We ran ωB97M-V without VV10//ωB97X-D3(BJ) on gaseous TiCpBr3 (name: tribromo(cyclopentadienyl)titanium) and found that its net dipole moment is 4.61 D. When interstitial H in amorphous In-Ga oxide (In:Ga = 1:5) (mean over sites) is calculated with HSE06 (remark: a learned potential made the glass; not checked against measurements), the lowest single-step proton hopping barrier between O atoms, charge state +1 is 0.80 eV. When a surface Ga atom (bonded to O and 3 As; 1.4 Å below the surface's top heavy atom; one of 6 alike) of GaAs(110) with one OH on each surface Ga atom and one H on each surface As atom is calculated with HSE06 ΔSCF on r2SCAN+rVV10 geometries (remark: its lab check passed, but had no case like this; the surface is metastable, as it has a lower form), the Ga 2p3/2 chemical shift referenced to the substrate's own Ga 2p3/2 line is 0.04 eV. When gaseous LaMe (name: methyllanthanum) is calculated with ωB97M-V//ωB97X-D3(BJ) (remark: not a one-electron transition, so may not be a spectrum's first strong band), the La 6s contribution to the hole orbital after ionisation without geometry relaxation is 80 %, the La 5d contribution to the hole orbital after ionisation without geometry relaxation is 16 % and the rms radius of the orbital vacated by ionization without geometry relaxation is 2.4 Å. When the gas-phase dissociation HfF2(NMe2)⁺ → HfF2 + NMe2⁺ is calculated with ωB97M-V//ωB97X-D3(BJ) (remark: not checked against measurements; the spin-orbit correction may lower a closed shell slightly too much; a ground state's spin is unsure; the ion is taken intact, though it has a lower isomer), the energy change on dissociation at 0 K is 5.81 eV. We ran scalar-relativistic r2SCAN on an isolated neutral He–Sr atom pair (b = 0 trajectory on the lowest electronic state found, as a function of relative translational energy) (remark: not checked against measurements) and found that its distance of closest approach at 1 eV is 1.976 Å, its distance of closest approach at 3 eV is 1.612 Å, its distance of closest approach at 10 eV is 1.266 Å, its distance of closest approach at 30 eV is 0.949 Å, its distance of closest approach at 100 eV is 0.647 Å and its distance of closest approach at 300 eV is 0.4359 Å. When wurtzite AlN with Ca on 12.5% of the cation sites and compensating vacancies on 4.17% of the N sites (no applied stress, one SQS realization with cell contents Al42Ca6N46, uniformly poled (one domain)) is calculated with HSE06 (remark: not checked against measurements), the elastic constant C11 is 295 GPa, the elastic constant C12 is 119 GPa, the elastic constant C13 is 103 GPa, the elastic constant C33 is 279 GPa and the elastic constant C44 is 98 GPa. When a Cu_Hf center in ordered Hf0.5Zr0.5O2 (space group Pc, No. 7) (spin state with total moment 1 μB for defect charge -2 and 0 μB for defect charge -3) is calculated with HSE06 (remark: such values missed their lab check), the 0 K emission peak width (FWHM) for capture of a CBM electron by the -2 charge state is 0.44 eV. When an ordered monolayer of the thiol C11H22S (R-SH → RS* + ½ H2, R = undec-10-enyl) on bare (110)-oriented molybdenum surface (molecules packed at 4.77 per nm², 1 to a cell) is calculated with rev-vdW-DF2, the number of gauche defects in the tails is 0 per cell, the number of adsorbate–surface bonds averaged over the molecules is 3 per molecule and the average S–Mo bond length (molecule–surface) is 2.47 Å. We ran PBEsol ΔSCF on r2SCAN+rVV10 geometries on a surface F atom (bonded to Al; 1.5 Å below the surface's top heavy atom) of amorphous Al2O3 with 7.2 F atoms/nm² (remark: its lab check passed, but had no case like this; one small patch, and a learned potential made the glass; the surface is metastable, as it has a lower form) and found that its vacuum-referenced F 1s core-level binding energy calibrated against one experimental peak is 691.80 eV. We ran ωB97M-V//ωB97X-D3(BJ) on the gas-phase dissociation Se(iPr) → Se + iPr (remark: not checked against measurements) and found that its bond dissociation energy at 0 K is 2.53 eV. We ran a collision-limit estimate on PBE0-D3(BJ) on the gas-phase reaction YCl3(C2H4) → YCl3 + C2H4 (remark: not checked against measurements) and found that its log10 of an upper bound on the high-pressure rate constant in s⁻¹ at 200 °C is 8.2, its log10 of an upper bound on the high-pressure rate constant in s⁻¹ at 300 °C is 9.6 and its log10 of an upper bound on the high-pressure rate constant in s⁻¹ at 400 °C is 10.7.